crystal; space group; functional; ρ_calc [g/cm^3]; energy of cohesion [eV per atom]; DOS(EF) [per eV per atom]
Sc7Zr3Si6; #38; DFT (r2SCAN); 4.06; 5.40; 0.581